Calculated properties

## adsorbate-free Cu(111), one impact of a neutral 75 eV Ar atom, normal impact on a slab at 0 K, aimed 0.1 Å away from the topmost Cu, with a top Cu atom 0.10 Å off the incident axis and another Cu, 2.1 Å deep, 1.36 Å off it
r2SCAN molecular dynamics results
remark: the pseudopotentials make the closest collision's repulsion too high; one trajectory, not a mean
depth of the lowest point of the Ar trajectory below the topmost target atom (negative above it): -0.95 Å
shortest distance reached between the projectile and any copper atom: 1.14 Å
peak recoil kinetic energy of any single Cu atom in the slab: 62.51 eV

## 1T-NiTe2 (P-3m1, no. 164), cell and coordinates from the r²SCAN meta-GGA
r2SCAN meta-GGA results
remark: without dispersion, so weakly bound layers or chains may lie too far apart
ballistic conductance per unit area across the (0001) plane: 0.500 ×10¹⁵ S/m²
ballistic conductance per unit area across the (10-10) plane: 0.497 ×10¹⁵ S/m²
ballistic conductance per unit area across the (11-20) plane: 0.508 ×10¹⁵ S/m²
ballistic conductance per unit area across the (10-11) plane: 0.490 ×10¹⁵ S/m²

## zirconium silicide (Zr2Si) (I4/mcm, no. 140), Si–vacancy pair on the Zr sublattice
DFT (PBEsol) results
remark: the same calculation in r2SCAN missed its lab check on diffusion in compounds; its lowest form is Si vacancy plus 2 × Si on Zr's site
effective formation energy at 300 °C and exact stoichiometry: 5.66 eV

## V_O near the a-HfO2/a-InGaZn4O7 interface, distance to interface 2 = 4.3 Å, in a-HfO2, Hf coordination number 4
HISS results
remark: one site in one model; shallow levels aren't counted; a lower structure may be missing
thermodynamically stable charge state for all Fermi levels in the gap of amorphous InGaZn4O7: 2 e

## ionizing electron–WCl(NH2) collision producing WCl + NH2⁺ + 2e in the gas phase
CCSD(T)//ωB97X-D3(BJ) results
remark: not checked against measurements; a ground state's spin is unsure
thermochemical reaction threshold ΔE(0 K): 15.31 eV

## vapor-phase conversion of InF3 and CH3 into InF2 and CH3F by an abstraction mechanism
transition-state theory with Eckart tunneling on ωB97M-V//ωB97X-D3(BJ) results
base-10 logarithm of the limiting high-pressure rate constant k_∞ in cm³ molecule⁻¹ s⁻¹ at 100 °C: -21.0
base-10 logarithm of the limiting high-pressure rate constant k_∞ in cm³ molecule⁻¹ s⁻¹ at 200 °C: -19.1
base-10 logarithm of the limiting high-pressure rate constant k_∞ in cm³ molecule⁻¹ s⁻¹ at 300 °C: -17.8
base-10 logarithm of the limiting high-pressure rate constant k_∞ in cm³ molecule⁻¹ s⁻¹ at 400 °C: -16.8

## Si(111), with one H on each top Si atom, etch step (*Si)SiH2(OH) → *Si(OH) + SiH2(g) (SiH2 leaving), 1.15 nm² cell
HSE06-D3(BJ)//r2SCAN+rVV10 results
remark: r2SCAN+rVV10 missed its lab check on desorption; a structure isn't fully relaxed
ΔE_rxn (to separated products): 3.17 eV

## Mg–Co pair (neutral atoms, isolated), most stable electronic state found, E = 0 for the dissociated atoms
scalar-relativistic r2SCAN results
remark: not checked against measurements; r2SCAN's free Co atom has a configuration that isn't the lowest in CCSD(T)
interatomic potential energy U(r) at r = 0.8 Å: 140.4 eV
interatomic potential energy U(r) at r = 0.9 Å: 85.63 eV
interatomic potential energy U(r) at r = 1 Å: 52.28 eV
interatomic potential energy U(r) at r = 1.1 Å: 32.57 eV
interatomic potential energy U(r) at r = 1.2 Å: 20.92 eV
interatomic potential energy U(r) at r = 1.3 Å: 13.87 eV